We ran DFT-PBEsol on Cs2Sn4Cl5Br5 (Cm) (-2.4% uniaxial strain along [100]) and found that its theoretical smallest direct gap is 2.890 eV.

When La1 O6 Sc2 Y1 (No. 6) (at 3 GPa) is calculated with DFT-PBE (remark: doubtful), the electron effective mass is 1.15 electron masses.